First-principles data

Task: estimate the r2SCAN+rVV10 on rev-vdW-DF2 geometries result for an ordered monolayer of the phosphonic acid C7H9O3P (R-PO(OH)2 → RPO3H* + ½ H2, R = benzyl) on bare Ru(0001) (remark: not checked against measurements; a small difference, which magnifies errors).
Answer: reaction energy per added molecule (on going from 3.17 to 3.97 per nm², negative if favourable) -3.0 eV and reaction energy per added molecule (on going from 3.97 to 4.54 per nm², negative if favourable) -1.2 eV

Task: estimate the optB88-vdW on rev-vdW-DF2 geometries result for an ordered monolayer of the amine C10H6F17N (R-NH2 → RNH2*, R = 1H,1H,2H,2H-perfluorodecyl) on bare β-Ga2O3(010) (remark: not checked against measurements; the uncoated surface has a lower, rebuilt form; a small difference, which magnifies errors).
Answer: reaction energy per added molecule (on going from 1.46 to 2.91 per nm², negative if favourable) -2.6 eV

Task: estimate the r2SCAN+rVV10 on rev-vdW-DF2 geometries result for an ordered monolayer of the silanetriol C11H26O4Si (O-H* + R-Si(OH)3 → O-Si(OH)2R* + H2O, R = 11-hydroxyundecyl) on 4H-SiC(0001):OH, with a 1:1 ratio of OH to top-layer Si atoms (remark: not checked against measurements; on the hexagonally stacked one of this polytype's two terraces; the silanes aren't cross-linked; a small difference, which magnifies errors).
Answer: reaction energy per added molecule (on going from 3.49 to 4.07 per nm², negative if favourable) -1.8 eV and reaction energy per added molecule (on going from 4.07 to 4.88 per nm², negative if favourable) 2.5 eV

Q: What does BEEF-vdW on rev-vdW-DF2 geometries give for an ordered monolayer of the thiol C11H24S (R-SH → RS* + ½ H2, R = undecyl) on Al(111) (clean surface) (remark: not checked against measurements; a thicker slab binds a little more weakly; a small difference, which magnifies errors)?
A: The reaction energy per added molecule (on going from 3.63 to 4.15 per nm², negative if favourable) is -1.0 eV and the reaction energy per added molecule (on going from 4.15 to 4.84 per nm², negative if favourable) is -0.6 eV.

Task: estimate the rev-vdW-DF2 result for an ordered monolayer of the phosphonic acid C2H7O3P (R-PO(OH)2 → RPO3H* + ½ H2, R = ethyl) on bare (110) surface of RuAl (remark: not checked against measurements; r2SCAN+rVV10's magnetism here may be an artefact; a small difference, which magnifies errors).
Answer: reaction energy per added molecule (on going from 3.19 to 3.99 per nm², negative if favourable) -2.1 eV

Task: estimate the rev-vdW-DF2 result for an ordered monolayer of the thiol C6H5F9S (R-SH → RS* + H*, R = 1H,1H,2H,2H-perfluorohexyl, H* on a surface anion) on unpassivated (110) face of rutile-structured SnO2 (remark: not checked against measurements; sensitive to the slab's thickness; a small difference, which magnifies errors).
Answer: reaction energy per added molecule (on going from 1.86 to 2.33 per nm², negative if favourable) -2.2 eV and reaction energy per added molecule (on going from 2.33 to 3.11 per nm², negative if favourable) -1.8 eV

Task: estimate the r2SCAN+rVV10 on rev-vdW-DF2 geometries result for an ordered monolayer of the amine C18H39N (R-NH2 → RNH2*, R = octadecyl) on Ni(111) (clean surface) (remark: not checked against measurements; a small difference, which magnifies errors).
Answer: reaction energy per added molecule (on going from 3.85 to 4.81 per nm², negative if favourable) -2.4 eV and reaction energy per added molecule (on going from 4.81 to 5.50 per nm², negative if favourable) -2.1 eV

Task: estimate the BEEF-vdW on rev-vdW-DF2 geometries result for an ordered monolayer of the carboxylic acid C8H8O2 (R-COOH → RCOO* + H*, R = benzyl, H* on a surface anion) on bare rutile TiO2(110) (remark: not checked against measurements; sensitive to the slab's thickness; a small difference, which magnifies errors).
Answer: reaction energy per added molecule (on going from 2.61 to 3.49 per nm², negative if favourable) -1.0 eV

Task: estimate the BEEF-vdW on rev-vdW-DF2 geometries result for an ordered monolayer of the phosphonic acid C18H39O3P (R-PO(OH)2 → RPO3H* + ½ H2, R = octadecyl) on Co(0001) (clean surface) (remark: not checked against measurements; a small difference, which magnifies errors).
Answer: reaction energy per added molecule (on going from 3.17 to 3.81 per nm², negative if favourable) 0.0 eV and reaction energy per added molecule (on going from 3.81 to 4.76 per nm², negative if favourable) -4.0 eV

Q: What does BEEF-vdW on rev-vdW-DF2 geometries give for an ordered monolayer of the aminosilane C10H12F5NSi (O-H* + R-SiMe2(NMe2) → O-SiMe2R* + HNMe2, R = pentafluorophenyl) on hydroxylated α-Al2O3(0001), with 15.3 bridging OH per nm² (remark: not checked against measurements; a small difference, which magnifies errors)?
A: The reaction energy per added molecule (on going from 2.04 to 2.56 per nm², negative if favourable) is 1.6 eV.

Q: What does optB88-vdW on rev-vdW-DF2 geometries give for an ordered monolayer of the sulfonic acid C8H18O3S (R-SO3H → RSO3* + ½ H2, R = octyl) on bare (100) surface of TiN (remark: not checked against measurements; a small difference, which magnifies errors)?
A: The reaction energy per added molecule (on going from 3.20 to 3.74 per nm², negative if favourable) is -3.2 eV and the reaction energy per added molecule (on going from 3.74 to 4.48 per nm², negative if favourable) is -3.9 eV.

Task: estimate the r2SCAN+rVV10 on rev-vdW-DF2 geometries result for an ordered monolayer of the phosphonic acid C7H9O3P (R-PO(OH)2 → RPO3H* + H*, R = benzyl, H* on a surface anion) on bare monoclinic WO3(001) (remark: not checked against measurements; a small difference, which magnifies errors; at one density or more, protons moved, so the layer isn't quite the equation's product).
Answer: reaction energy per added molecule (on going from 1.84 to 3.69 per nm², negative if favourable) -2.6 eV

Q: What does r2SCAN+rVV10 on rev-vdW-DF2 geometries give for an ordered monolayer of the thiol C6H6S (R-SH → RS* + H*, R = phenyl, H* on a surface anion) on bare tetragonal SrTiO3(001), TiO2-ended (remark: not checked against measurements; a small difference, which magnifies errors; at one density or more, not every molecule is bonded to the surface; at one density or more, protons moved, so the layer isn't quite the equation's product)?
A: The reaction energy per added molecule (on going from 3.30 to 4.95 per nm², negative if favourable) is -0.6 eV.

Q: What does rev-vdW-DF2 give for an ordered monolayer of the phosphonic acid C6H7O3P (R-PO(OH)2 → RPO3H* + H*, R = phenyl, H* on a surface anion) on bare (10-10) surface of AlN (remark: not checked against measurements; a small difference, which magnifies errors; at one density or more, protons moved, so the layer isn't quite the equation's product)?
A: The reaction energy per added molecule (on going from 2.59 to 3.24 per nm², negative if favourable) is -7.4 eV.

Q: What does rev-vdW-DF2 give for an ordered monolayer of the sulfonic acid C8H18O3S (R-SO3H → RSO3* + ½ H2, R = octyl) on Pt(111) (clean surface) (remark: not checked against measurements; a small difference, which magnifies errors; at one density or more, includes a rearrangement of the surface)?
A: The reaction energy per added molecule (on going from 3.75 to 4.28 per nm², negative if favourable) is -1.3 eV and the reaction energy per added molecule (on going from 4.28 to 5.00 per nm², negative if favourable) is -0.4 eV.

Q: What does rev-vdW-DF2 give for an ordered monolayer of the amine C18H39N (R-NH2 → RNH2*, R = octadecyl) on pristine (10-10) surface of wurtzite ZnO (remark: not checked against measurements; a small difference, which magnifies errors)?
A: The reaction energy per added molecule (on going from 2.98 to 3.98 per nm², negative if favourable) is -2.6 eV and the reaction energy per added molecule (on going from 3.98 to 4.47 per nm², negative if favourable) is -2.0 eV.